Calculations on a 2D form of tungsten telluride (uniaxial strain of +4% in the sheet plane, transverse to the shortest primitive vector) with DFT (PBE) yield a work function φ of 4.37 eV.

With DFT-LDA, we obtain for a 2D form of WHfSe2Te2 (remark: doubtful) a work function φ of 5.12 eV.

Calculations on a 2D form of WNbTe4 (uniaxial Δa/a0 = +1%, with a the shortest lattice vector) with revPBE yield a work function φ of 4.79 eV.

Calculations on a sheet of FeI2 with PW91 yield a work function φ of 5.02 eV.

With DFT-LDA, we obtain for a 2D form of tantalum(IV) sulfide a work function φ of 6.07 eV.

With DFT (PBEsol), we obtain for a sheet of MoVSe4 a work function φ of 5.42 eV.

With DFT (PBEsol), we obtain for a 2D form of GeGaSbTe4 (remark: doubtful) a work function φ of 4.58 eV.

With DFT (PBE), we obtain for a 2D form of MoNbTe4 (under an in-plane biaxial strain of +1%) a work function φ of 4.84 eV.

Calculations on a 2D form of hafnium(IV) telluride with rVV10 yield a work function φ of 4.83 eV.

Calculations on a 2D form of SnCl5 with r2SCAN meta-GGA yield a work function φ of 7.16 eV.

With DFT-LDA, we obtain for a sheet of ReTe2 a work function φ of 3.92 eV.

Calculations on a 2D form of SnMoS4 (lattice parameters set to VSnS4 values) with DFT-LDA yield a work function φ of 5.74 eV.

Calculations on a 2D form of TiGePTe2 (under an in-plane biaxial strain of +1%) with DFT (PBEsol) (remark: doubtful) yield a work function φ of 4.99 eV.

With DFT-LDA, we obtain for a 2D form of Hf4S4Te3Se a work function φ of 4.97 eV.

Calculations on a 2D form of HfWTe4 (under an in-plane biaxial strain of +1%) with DFT (PBEsol) yield a work function φ of 5.11 eV.

With PBE+D3(BJ), we obtain for a 2D form of indium zinc sulfide (remark: doubtful) a work function φ of 6.48 eV.

With r2SCAN meta-GGA, we obtain for a 2D form of ferrous selenide (uniaxial Δa/a0 = +2%, with a the shortest lattice vector) (remark: doubtful) a work function φ of 4.51 eV.

Calculations on a sheet of Hf2Zr2Se4Te3S (-2% uniaxial strain along a shortest lattice vector) with DFT (PBE) (remark: doubtful) yield a work function φ of 4.93 eV.

With TPSS, we obtain for a 2D form of Ti2HfSe6 (uniaxial strain of +1.2% in the sheet plane, transverse to the shortest primitive vector) a work function φ of 5.24 eV.

Calculations on a 2D form of FeMg2O6 with BLYP (remark: doubtful) yield a work function φ of 7.80 eV.

Calculations on a sheet of Ti2SSe3 (+1.5% uniaxial strain in its plane, at right angles to a shortest lattice vector, other dimensions held) with r2SCAN meta-GGA yield a work function φ of 5.42 eV.

Calculations on a sheet of Re3WS4Se4 with MS2 (remark: doubtful) yield a work function φ of 3.97 eV.

With PBE+D3(BJ), we obtain for a 2D form of Hf4SSeTe6 (lattice parameters set to Mo4SSeTe6 values) (remark: doubtful) a work function φ of 4.46 eV.

Calculations on a 2D form of SnPbSe2Te with rVV10 (remark: doubtful) yield a work function φ of 5.91 eV.